Compound & Symmetry & Case & Functional & Result \\
\hline
Al$_{5}$Mo & P6$_{3}$22 & substitutional bismuth on the molybdenum site (Bi$_{\mathrm{Mo}}$), site fraction 1/8 & PET-OMAD-S (machine-learned potential) & substitutional energy 4.13 eV \\
AgSe$_{2}$Y & P$\bar{3}$m1 & (11$\bar{2}$0) surface plane, 8.0 Å thin film & DFT (PBEsol) & ionisation energy 5.23 eV \\
CSn$_{3}$Zr$_{5}$ & P6$_{3}$/mcm & substitutional lead on the tin site (Pb$_{\mathrm{Sn}}$), site fraction 1/12 & hybrid DFT (HSE06) & substitutional energy 0.67 eV \\
Ga$_{3}$InSSe$_{3}$ & - & neutral gallium-on-indium antisite (Ga$_{\mathrm{In}}$) in a sheet, simulation box of 32 atoms & vdW-DF3-opt1 & ionisation energy 6.08 eV \\